First-principles data

Co2In4MgZr4 [No. 10] | DFT-r2SCAN | magnetic moment per atom: 0.04 μB/atom
Rb4Te2S5 [Cm] | r2SCAN+rVV10 | n-type DOS effective mass: 1.1 m0 | N_c at 300 K: 2.7e+19 cm^-3 | energy offset of the second conduction band from the first: 0.42 eV | effective mass of a hole (m*_h): 14 m0 | m*_DOS,h: 13 m0 | valence-band effective DOS at 300 K: 1.2e+21 cm^-3